Computed values

Compound  Symmetry  Theory  Remark  Result
tetragonal Co3GeTe4  I-42m  r2SCAN  -  density of states within about 0.2 eV of the Fermi energy 0.545 states/eV per atom; near-EF spin polarization -88.36 %; largest local spin magnetic moment μ_spin 2.152 μB
orthorhombic TiRuNi3Ga3  Amm2  MACE-MPA-0 (machine-learned potential)  -  minimum optical phonon frequency ω_min at the Γ point (imaginary modes negative) 43.45 cm-1
monoclinic K4NiPdS4  C2/m  PBEsol  doubtful: two programs disagree under PBEsol  effective mass of electrons 0.77 mₑ
HfCu2  I4/mmm  r2SCAN  -  ρ_calc 11.44 g/cm3; average distance from each atom to its closest neighbor 2.629 angstrom; a-axis length 3.254 angstrom; cell length c 8.381 angstrom; average of the 10 shortest interatomic distances from the Cu site 2.704 angstrom